Calculated properties

1. Cs<sub>2</sub>PbTa<sub>2</sub>O<sub>7</sub> (space group Imm2, No. 44): DFT-r2SCAN m<sub>e</sub>* along c 0.44 m₀, effective electron mass in the a direction 0.81 m₀
2. Sn2SeS3 (space group Pm): r²SCAN+rVV10 m<sub>e</sub>* along c 0.35 m₀, electron effective mass along the b axis 0.53 m₀, effective electron mass in the a direction 0.94 m₀
3. TlMnMoF<sub>6</sub> (space group P-31c, No. 163): r²SCAN+U ab-plane effective electron mass 0.99 m₀, m<sub>e</sub>* along c 1.0 m₀
4. Mg<sub>6</sub>ZnFeO<sub>8</sub> (space group P4/mmm, No. 123): r²SCAN+U ab-plane effective electron mass 0.36 m₀, m<sub>e</sub>* along c 0.40 m₀
5. SnO<sub>2</sub> (space group Pnma, No. 62): DFT-r2SCAN electron effective mass along the b axis 0.25 m₀, effective electron mass in the a direction 0.30 m₀, m<sub>e</sub>* along c 0.31 m₀; vs lab value: SnO2 (P42/mnm): electron mass 0.3 m_e (in the basal plane, directional mass), electron mass 0.23 m_e (along c, directional mass)
6. C<sub>14</sub>H<sub>13</sub>BrClN<sub>3</sub>O<sub>3</sub> (space group P-1, No. 2): r²SCAN+rVV10 CB effective mass m<sub>e</sub>* at 15° from the a* direction 3.0 m₀, electron m* at 10° relative to [01−1] 8.4 m₀
7. Rb<sub>2</sub>SeBr<sub>2</sub>Cl<sub>4</sub> (space group I4/mmm, No. 139): r²SCAN+rVV10 ab-plane effective electron mass 0.58 m₀, m<sub>e</sub>* along c 0.36 m₀
8. Ta<sub>3</sub>O<sub>7</sub>F (space group Cmmm, No. 65): DFT-r2SCAN m<sub>e</sub>* along c 0.26 m₀, effective electron mass in the a direction 0.87 m₀, electron effective mass along the b axis 1.0 m₀
9. TlFe<sub>2</sub>S<sub>2</sub> (space group Cmcm, No. 63): DFT-r2SCAN m<sub>e</sub>* along c 1.4 m₀, effective electron mass in the a direction 2.2 m₀, electron effective mass along the b axis 5.8 m₀
10. K<sub>2</sub>MgHfTe<sub>4</sub> (space group P2/m, No. 10): r²SCAN+rVV10 electron effective mass along the b axis 0.16 m₀, m<sub>e</sub>* along [101] 1.2 m₀
11. Li3Sm3ZrSe8 (space group R-3m): r²SCAN+rVV10 ab-plane effective electron mass 0.45 m₀, m<sub>e</sub>* along c 1.2 m₀
12. N<sub>2</sub>H<sub>4</sub>·H<sub>2</sub>O (space group P3<sub>1</sub>21, No. 152): r²SCAN+rVV10 ab-plane effective electron mass 1.6 m₀, m<sub>e</sub>* along c 0.76 m₀
13. C16H18O4 (space group P21/c): r²SCAN+rVV10 electron effective mass along the b axis 0.79 m₀, m<sub>e</sub>* along c 3.2 m₀
14. Sr<sub>4</sub>CdF<sub>10</sub> (space group I4/m, No. 87): DFT-r2SCAN ab-plane effective electron mass 0.69 m₀, m<sub>e</sub>* along c 0.63 m₀
15. Ni<sub>5</sub>FeO<sub>4</sub>(BO<sub>3</sub>)<sub>2</sub> (space group Pmc2<sub>1</sub>, No. 26): r²SCAN+U effective electron mass in the a direction 0.75 m₀, m<sub>e</sub>* along c 5.7 m₀
16. RbYCuBr<sub>5</sub> (space group C2/c, No. 15): r²SCAN+rVV10 conduction-band effective mass at 7° from the c axis 0.55 m₀, electron effective mass along the b axis 1.3 m₀, CB effective mass m<sub>e</sub>* at 7° from the a* direction 1.5 m₀